DFT results

* PtCs<sub>2</sub>Cl<sub>2</sub>Br<sub>2</sub> (#25): vdW-DF3-opt2 (remark: doubtful) orientationally averaged effective hole mass (harmonic average) 4.102 m_e
* yttrium lutetium hydride (YLuH<sub>4</sub>) (#129), SL with (m, n) = (2, 2): DFT-PBEsol θ<sub>D</sub> from elastic constants 432.6 K
* Zr2GaSb3 (P-4m2), +3.6% shear strain between [100] and [001]: BLYP electronic DOS in a window of about ±0.2 eV centered on the Fermi energy 0.460 states/eV per atom, strain energy 4.019 meV atom⁻¹, stress in shear 1.411 GPa
* Cu2GaBS4 (I-42m): DFT-PBEsol bulk modulus B 106 GPa
* ordered BeS<sub>0.5</sub>Se<sub>0.5</sub> (#115), (100) biaxial strain, ε = +2%: DFT-PBEsol atomic volume 16 A^3/atom
* Y2GaSb4 (P-4m2): optB88-vdW calculated electronic band gap 0.0 eV
* ordered InAs<sub>0.4</sub>Sb<sub>0.6</sub> (#160), ε<sub>biax</sub> = +1.5% in the (11-20) plane, all other strains zero: DFT (r2SCAN) average nearest-neighbor distance 2.756 Å, minimum distance from In to its nearest neighbors 2.674 Å, longest In–X distance (X = first-shell neighbor) 2.879 Å
* Ta-Ir-Cu-Au compound Ta<sub>3</sub>Ir<sub>6</sub>Cu<sub>2</sub>Au (#71): optB88-vdW electronic DOS in a window of about ±0.4 eV centered on the Fermi energy 0.567 states/eV per atom